r²SCAN+rVV10 predicts that a C atom (bonded to 2 C and F; one of 2 alike) of intact adsorbed hexafluorobutadiene on clean (101)-oriented anatase-type TiO₂ surface (surface coverage 0.86 nm⁻²) (remark: at best metastable, as a reacted form is lower) has a shortest bond length C-C of 1.33 Å, a longest bond length C-C of 1.43 Å, a bond length C-F of 1.38 Å and a height above the adsorbate-free surface's top heavy atom of 2.1 Å.